| Formula | Space group | System | Theory | Result |
|---|---|---|---|---|
| Mg2Br3I | P3m1 | at 3 GPa | r²SCAN+rVV10 | cell volume per atom 25.6 A^3/atom |
| hexagonal MoZrSe4 | P-6m2, #187 | constrained to the ZrMoS4 lattice | r²SCAN+rVV10 | DOS within ~0.2 eV of E_F 0.179 states/eV per atom |